Formula & System & Method & Remark & Result \\
\hline
amorphous SiO$_2$ presenting 1.4 free OH per nm² & ligand transfer O* + COF2 → O-COF* + F*, which hands F to a top Si atom (originally bonded to 4 O), surface area of 1.45 nm² per cell & RPBE//r2SCAN+rVV10 & not checked against measurements; one patch of a glass that a learned potential made; the site is in a strained three-membered ring; the surface is metastable, as it has a lower form & E(TS) − E(adsorbed state) 1.38 eV; transition-state energy vs. reactants at infinite separation 1.46 eV; E$_b$,rev 2.88 eV; overall activation barrier (maximum energy increase from any state to a subsequent one) 1.46 eV \\
Ge(111) with one H bonded to every outermost Ge atom & etch step (*Ge)GeF3 + F(g) → *Ge• + GeF4(g) (F• breaking the last Ge-Ge back bond), surface area of 1.25 nm² per cell & rev-vdW-DF2//r2SCAN+rVV10 & r2SCAN+rVV10 missed its lab check on barriers; a barrierless path may exist; a lower path may exist; any barrier to the etchant's arrival is left out; its electronic state is in doubt; no saddle was found; semilocal DFT tends to lower or remove radicals' barriers & reaction barrier with respect to the path's starting point 0.63 eV \\
hydrogen-terminated silicon (110) with one Si-H bond per top-layer atom & etch step (*Si)Si(OH)3 + H2O(g) → *SiH + Si(OH)4(g) (H2O breaking the last Si-Si back bond; once the site has reacted with 2 H2O), simulation cell of 1.25 nm² & HSE06-D3(BJ)//r2SCAN+rVV10 & r2SCAN+rVV10 missed its lab check on barriers & E$_{act}$ (adsorbed reactants → TS) 1.16 eV; relative TS energy (separated reactants = 0) 0.69 eV \\